* La₄GeAsTe₂ (space group #10): r²SCAN+rVV10 volume 32.0 Å³ per atom